Computed values

Q: What does DFT-HSE06 give for a Cd-for-Al substitution in YAG (Al5Y3O12) (Wyckoff 16a site, 6-fold coordinated by O, mean neighbour distance 1.92 Å)?
A: The distance from the Cd atom to its nearest neighbour, O (charge +1) is 2.12 Å, the displacement of the Cd atom from the lattice site (charge +1) is 0.00 Å, the distance from the Cd atom to its nearest neighbour, O (charge 0) is 2.13 Å, the displacement of the Cd atom from the lattice site (charge 0) is 0.00 Å, the distance from the Cd atom to its nearest neighbour, O (charge -1) is 2.21 Å and the displacement of the Cd atom from the lattice site (charge -1) is 0.00 Å.

Q: What does DFT-r2SCAN give for a Cd-for-Hf substitution in hafnon (HfSiO4) (remark: this charge state isn't settled)?
A: The distance from the Cd atom to its nearest neighbour, O (charge +1) is 2.06 Å and the displacement of the Cd atom from the lattice site (charge +1) is 0.29 Å.